{"compound": "Zr4PS5", "space_group": "F222", "method": "r²SCAN", "magnetic moment per atom [μ_B/atom]": 0.0}
{"compound": "CeNi3Zn2", "space_group": "No. 191", "method": "r²SCAN", "remark": "the magnetic order is undecided", "magnetic moment per atom [μ_B/atom]": 0.0}
{"compound": "Cu3InO6", "space_group": "No. 166", "method": "r²SCAN+rVV10", "magnetic moment per atom [μ_B/atom]": 0.0}
{"compound": "VRh2Be", "space_group": "No. 225", "method": "r²SCAN", "magnetic moment per atom [μ_B/atom]": 0.2}
{"compound": "Cs3P2I9", "space_group": "No. 164", "method": "r²SCAN+rVV10", "magnetic moment per atom [μ_B/atom]": 0.0}
{"compound": "Tb2PdO4", "space_group": "No. 64", "method": "r²SCAN", "remark": "4f moments left out", "magnetic moment per atom [μ_B/atom]": 0.0}
{"compound": "HfMnSi", "space_group": "No. 62", "method": "r²SCAN", "magnetic moment per atom [μ_B/atom]": 0.0}
{"compound": "Ca3GeBr2", "space_group": "C2/m", "method": "HSE06", "magnetic moment per atom [μ_B/atom]": 0.0}
{"compound": "Chevrel phase CaMo6S8", "method": "r²SCAN", "magnetic moment per atom [μ_B/atom]": 0.0}
{"compound": "BaGe2P2", "space_group": "No. 105", "method": "r²SCAN", "magnetic moment per atom [μ_B/atom]": 0.0}
{"compound": "TlNbB2O6", "space_group": "No. 33", "method": "r²SCAN", "magnetic moment per atom [μ_B/atom]": 0.0}
{"compound": "AlSbO3", "space_group": "No. 148", "method": "optB86b-vdW", "magnetic moment per atom [μ_B/atom]": 0.0}
{"compound": "AgCd2InS4", "space_group": "No. 8", "method": "HSE06", "magnetic moment per atom [μ_B/atom]": 0.0}
{"compound": "Hf6Rh7Al16", "space_group": "No. 225", "method": "r²SCAN", "magnetic moment per atom [μ_B/atom]": 0.0}
{"compound": "Zn16NbW7O32", "space_group": "No. 5", "method": "r²SCAN+U", "magnetic moment per atom [μ_B/atom]": 0.0}
{"compound": "Ag8Ta3Nb4SbO24", "space_group": "No. 139", "method": "HSE06", "magnetic moment per atom [μ_B/atom]": 0.0}